Calculated properties

crystal, space group, case, method, result, measured
Lu5Sn3, "P63/mcm, no. 193", "titanium at the lutetium position (8-fold site), Ti doping level: 5%", DFT (PBEsol), a-axis length 8.622 Å; unit-cell edge length c 6.203 Å; average bond length at the dopant site (8 nearest neighbors) 2.998 Å; per-atom volume change ΔV/V0 -1.630 %, -
RhSi3As2, P1, "Ru substituting for Rh (site 1 of 2), 1 in 6", r2SCAN meta-GGA, a-axis length 5.202 Å; lattice parameter b 5.714 Å; unit-cell edge length c 7.783 Å; average bond length at the dopant site (6 nearest neighbors) 2.432 Å; per-atom volume change ΔV/V0 -0.029 %, -
Hf2CrN3, P-3m1, "Co substituting for Cr, 1 in 8", r2SCAN meta-GGA, a-axis length 3.159 Å; unit-cell edge length c 14.86 Å; average bond length at the dopant site (6 nearest neighbors) 2.230 Å; per-atom volume change ΔV/V0 0.340 %, -
GaAl7P3As5, Pm, "Zn substituting for Al (site 6 of 7), 1 in 14", r2SCAN meta-GGA, a-axis length 9.719 Å; lattice parameter b 3.929 Å; unit-cell edge length c 9.729 Å; average bond length at the dopant site (4 nearest neighbors) 2.425 Å; per-atom volume change ΔV/V0 -0.138 %, -
Y3Au4Si4, Immm, "Ag substituting for Au (3-fold site), 25% Ag", r2SCAN meta-GGA, a-axis length 4.117 Å; lattice parameter b 4.217 Å; unit-cell edge length c 25.00 Å; average bond length at the dopant site (3 nearest neighbors) 2.419 Å; per-atom volume change ΔV/V0 0.377 %, -
tantalum digermanide, "P3212, no. 153", "silicon at the germanium position, 1 out of 18", r2SCAN meta-GGA, a-axis length 4.961 Å; unit-cell edge length c 6.734 Å; average bond length at the dopant site (10 nearest neighbors) 2.757 Å; per-atom volume change ΔV/V0 -0.573 %, -
Au12Cu3Zn, P4/mmm, "In substituting for Au (site 3 of 5), 8.33% In", r2SCAN meta-GGA, a-axis length 4.049 Å; unit-cell edge length c 16.06 Å; average bond length at the dopant site (12 nearest neighbors) 2.860 Å; per-atom volume change ΔV/V0 1.157 %, -
Al2BNAsP, "Cm, no. 8", -, HSE06 hybrid DFT, a-axis length 11.29 Å; lattice parameter b 3.427 Å; unit-cell edge length c 4.941 Å; theoretical density 3.533 g/cc; nearest-neighbor distance averaged over all atoms 1.860 Å; average P nearest-neighbor distance 2.032 Å, -
CaRh2GaGe, "I4mm, no. 107", "cadmium at the gallium position, 1 out of 5", r2SCAN meta-GGA, a-axis length 4.219 Å; unit-cell edge length c 10.28 Å; average bond length at the dopant site (5 nearest neighbors) 2.647 Å; per-atom volume change ΔV/V0 1.738 %, -
tetragonal yttrium niobate, -, -, r2SCAN meta-GGA, a-axis length 5.199 Å; unit-cell edge length c 10.98 Å; theoretical density 5.502 g/cc; nearest-neighbor distance averaged over all atoms 1.952 Å; mean bond length at the Y site for 8-fold coordination 2.357 Å, "a = 5.16, c = 10.89 Å (fergusonite-(Y), scheelite type), density 5.7 g/cm³ (fergusonite, tetragonal, natural mineral)"
Ga4PAs3, "Cm, no. 8", "tellurium at the arsenic position (site 6 of 6), 1 out of 12", r2SCAN meta-GGA, a-axis length 26.20 Å; lattice parameter b 4.013 Å; unit-cell edge length c 6.919 Å; average bond length at the dopant site (4 nearest neighbors) 2.679 Å; per-atom volume change ΔV/V0 2.536 %, -
WC-type vanadium nitride, "P-6m2, no. 187", -, r2SCAN meta-GGA, a-axis length 2.727 Å; unit-cell edge length c 2.634 Å; theoretical density 6.356 g/cc; nearest-neighbor distance averaged over all atoms 2.053 Å; mean bond length at the V site for 6-fold coordination 2.053 Å, "VN (face-centred cubic, Fm-3m): density 6.13 g/cm³"